First-principles data

[GGA-PBEsol] Al on Mo's site in a stack of monoclinic HfO2(010) between Mo(110) electrodes with 5.6 more O per nm², topmost electrode plane facing the oxide at interface 1, 9 Mo + 2 O ligands, Ns = 9.4×10¹³ cm⁻² (remark: one site in one model): Bader charge of the Al atom = 1.62 e
[RPBE] tantalum metal (#229), relaxed shear on the (112) plane in the [-1-11] direction at a fixed hydrostatic pressure of −2 GPa, stress and strain measured from equilibrium at that pressure (remark: past the first instability in r2SCAN): shear component of the Cauchy stress at an imposed shear strain of 17.5% = 5.72 GPa, shear component of the Cauchy stress at an imposed shear strain of 19.1% = 5.76 GPa, shear component of the Cauchy stress at an imposed shear strain of 21% = 5.70 GPa, shear component of the Cauchy stress at an imposed shear strain of 24.5% = 5.10 GPa